Calculated properties

r²SCAN+rVV10 predicts that a C atom (in C4H12N2Si; bonded to 3 H and N; one of 3 alike) of the adsorbed product of the step N-SiH(NMe2)2* + H → N-SiH(NMe2)(NMeCH2)* + H2 (earlier: SiH(NMe2)3 binds at N-H and loses NMe2 as HNMe2) on β-Si3N4(0001) with 6.0 NH2 and 6.0 NH per nm² (coverage 0.67 per nm²) (remark: the product may have lower forms) has a d_min(C–H) of 1.09 Å, a d_max(C–H) of 1.10 Å, a d_C-N of 1.45 Å and a vertical position with respect to the top non-H surface atom prior to adsorption of 4.0 Å.

r²SCAN+rVV10 predicts that a C atom (in C9H9O3Ru; bonded to 3 H and C) of the adsorbed product of the step Ru(dmbd)(CO)3 → C9H9O3Ru* + H* (Ru(dmbd)(CO)3 dissociates at a C-H bond of one of the diene's methyls; dmbd = 2,3-dimethylbutadiene) on Pt(111), with a quarter layer of O in fcc hollows (2×2) (coverage 0.94 per nm²) (remark: the program warned about the relaxation's electronic state; the product may have lower forms) has a d_min(C–H) of 1.09 Å, a d_max(C–H) of 1.10 Å, a C–C bond length of 1.49 Å and a vertical position with respect to the top non-H surface atom prior to adsorption of 2.4 Å.

r²SCAN+rVV10 predicts that a C atom (in C2H6N; bonded to 3 H and N; C-N 1.40 Å) of reacted SiH(NMe2)3 (split into C4H12N2Si (on Ga and O), H (on Ga) and C2H6N (on Ga)) on clean β-Ga2O3(010) slab (surface coverage 0.73 nm⁻²) (remark: the surface is metastable, as it has a lower form; other products may be lower) has a d_min(C–H) of 1.09 Å, a d_max(C–H) of 1.20 Å and a vertical position with respect to the top non-H surface atom prior to adsorption of 2.0 Å.

r²SCAN+rVV10 predicts that a C atom (in a molecule with no bond to the surface; bonded to 3 H and N; C-N 1.45 Å; one of 2 alike) of intact adsorbed Ta(NMe2)5 on clean NiAl(110) (surface coverage 1.08 nm⁻²) has a d_min(C–H) of 1.09 Å, a d_max(C–H) of 1.10 Å and a vertical position with respect to the top non-H surface atom prior to adsorption of 7.7 Å.

r²SCAN+rVV10 predicts that a C atom (bonded to 2 H, N and C; C-N 1.46 Å, C-C 1.53 Å; one of 3 alike) of intact adsorbed Hf(NEtMe)4 on fluorinated (-111) face of monoclinic-phase HfO2 carrying 18.3 fluorine atoms per square nanometer (surface coverage 0.76 nm⁻²) (remark: the surface is metastable, as it has a lower form; a bond of the surface opens) has a d_min(C–H) of 1.09 Å, a d_max(C–H) of 1.10 Å and a vertical position with respect to the top non-H surface atom prior to adsorption of 3.7 Å.

r²SCAN+rVV10 gives a C atom (bonded to 3 H and N; C-N 1.45 Å; one of 4 alike) of intact adsorbed ZrCp(NMe2)3 on Si(100)-(2×1):F with F–Si–Si–F dimers (surface coverage 0.85 nm⁻²) (remark: at best metastable, as a reacted form is lower) a d_min(C–H) of 1.09 Å, a d_max(C–H) of 1.10 Å and a vertical position with respect to the top non-H surface atom prior to adsorption of 4.3 Å.

r²SCAN+rVV10 gives a C atom (in C4H12GaN2; bonded to 3 H and N; C-N 1.47 Å; one of 2 alike) of the adsorbed product of the step O-H* + Ga(NMe2)3 → O-Ga(NMe2)2* + HNMe2 on hydroxylated (0001) slab of wurtzite ZnO (bridging OH: 5.6 nm⁻²) (surface coverage 0.92 nm⁻²) (remark: the slab has an unscreened polarization field; the product may have lower forms) a d_min(C–H) of 1.09 Å, a d_max(C–H) of 1.10 Å and a vertical position with respect to the top non-H surface atom prior to adsorption of 1.4 Å.

r²SCAN+rVV10 predicts that a C atom (bonded to 3 H and O; one of 4 alike) of intact adsorbed Ti(OMe)4 on clean (110) surface of molybdenum (surface coverage 0.89 nm⁻²) has a d_min(C–H) of 1.09 Å, a d_max(C–H) of 1.10 Å, a d_C-O of 1.42 Å and a vertical position with respect to the top non-H surface atom prior to adsorption of 3.2 Å.